formula & space group & case & functional & remark & result & lab value \\
\hline
Al5InP3As3 & P1 & - & GFN1-xTB (tight binding) & - & shear modulus (Hill average) 27.99 GPa; Young's modulus (Hill average) 72.75 GPa; highest zone-centre vibration of the computed cell 417.1 cm⁻¹; energy of mixing from Al2PAs and In2PAs in the Cm structure -122.8 meV/atom & - \\
Re24Ti5 & I-43m & neutral Re-on-Ti antisite (next to 12 Re and 4 Ti), 29-atom cell, Re-rich & PET-MAD-S 1.6 (machine-learned potential) & - & formation energy 0.18 eV & - \\
As2Sb2SeTe5 & - & sheet & PBEsol & doubtful & electron affinity 4.47 eV & - \\
NaCl-type sodium bromide(110) & - & 16.7 Å film & HSE06@PBE & - & calculated band gap 4.82 eV & bulk NaBr (NaCl structure, Fm-3m): band gap 7.5 eV \\